DFT results

TiMoSi2 (space group Pmm2) / RPA@r2SCAN (remark: doubtful: it includes the strain energy of another functional's geometry) / formation energy per atom -0.32 eV atom⁻¹
AgCu3Cs4 (space group Pmm2), biaxially strained by +2% in the (001) plane / vdW-DF-cx (remark: doubtful) / E_strained − E_unstrained 1.912 meV per atom
Cu2InAlTe4 (space group I-42m) / PBEsol / C13 44.82 GPa / C33 75.24 GPa / C44 31.08 GPa / isotropic Poisson ratio (VRH) 0.315 / vL (polycrystal) 3.851 km/s / polycrystalline shear wave velocity 2.001 km/s
Ta6As5P (space group P-62m) / HSE06 / calculated band gap Eg 0.00 eV